Computed values

DFT (PBE) gives Cr_{Mn} in MnHgSe2 in Cm (sublattice concentration 1/8) (remark: doubtful: the moment doesn't fit the electron count, so bands are partly filled on this k-mesh) a calculated gap between the highest occupied and lowest unoccupied levels of 0.000 eV. DFT (PBE) gives the LiAlPI (11-20) surface in R3m (slab thickness = 6.3 Å) (remark: doubtful: the cells may differ in a second way, such as a distortion that only some of them made, so their differences needn't come from the stated change) an ionization potential (IP) of 4.79 eV.